Simulation summary

AlGaH$_{6}$ [Imma, No. 74] by GGA-PBEsol => m$_{h}$* (harmonic average over directions) 0.513 mₑ, Hill-averaged shear modulus G$_{H}$ 29.96 GPa, VRH Young's modulus 68.98 GPa, Γ-point frequency of the computational cell's topmost phonon branch 1829 cm^-1, AlH$_{3}$–GaH$_{3}$ mixing energy (Fd-3m endmembers as reference) 12.65 meV atom⁻¹, Poisson's ratio ν$_{H}$ in the Hill approximation 0.151
ScInN2 [R-3m] by GGA-PBEsol => m$_{h}$* (harmonic average over directions) 0.409 mₑ
W$_{3}$MoS$_{6}$Te$_{2}$ [Pm, No. 6] by GGA-PBE => m$_{h}$* (harmonic average over directions) 0.883 mₑ
WTe$_{2}$ [R3m, No. 160] by rev-vdW-DF2 => m$_{h}$* (harmonic average over directions) 1.329 mₑ
ZrSiN2O [Cc] by LDA (remark: doubtful) => m$_{h}$* (harmonic average over directions) 1.892 mₑ
In3Ga5Al2Sb10 [Pm] by r2SCAN+D3(BJ) (remark: doubtful: the gap is so narrow that the bands may be inverted) => m$_{h}$* (harmonic average over directions) 0.069 mₑ
Zn$_{2}$Cd$_{2}$S$_{3}$Se [Cm, No. 8] by GGA-PBEsol => m$_{h}$* (harmonic average over directions) 0.337 mₑ, Zn$_{4}$S$_{3}$Se–Cd$_{4}$S$_{3}$Se mixing energy (Cm endmembers as reference) 26.58 meV atom⁻¹
Sn$_{2}$Ge$_{2}$Te$_{3}$S$_{3}$ [P2$_{1}$, No. 4] by rVV10 => m$_{h}$* (harmonic average over directions) 0.711 mₑ, SnGeS$_{3}$–SnGeTe$_{3}$ mixing energy (P21/c endmembers as reference) 23.24 meV atom⁻¹
NaBiO$_{3}$ [R-3c, No. 167] by GGA-PBEsol => m$_{h}$* (harmonic average over directions) 8.596 mₑ, Hill-averaged shear modulus G$_{H}$ 45.85 GPa, VRH Young's modulus 119.9 GPa, second-order elastic constant C$_{11}$ 195.8 GPa, second-order elastic constant C$_{12}$ 71.54 GPa, second-order elastic constant C$_{13}$ 64.38 GPa
Ba$_{4}$HF$_{3}$Cl$_{4}$ [I-42m, No. 121] by GGA-PBE (remark: doubtful) => m$_{h}$* (harmonic average over directions) 7.486 mₑ
HfSnGeSi$_{3}$N$_{8}$ [Pm, No. 6] by GLLB-SC (remark: doubtful) => m$_{h}$* (harmonic average over directions) 1.592 mₑ
Ba$_{2}$ZnBiSb [Ima2, No. 46] by LDA (VWN) (remark: doubtful: the gap is so narrow that the bands may be inverted) => m$_{h}$* (harmonic average over directions) 0.191 mₑ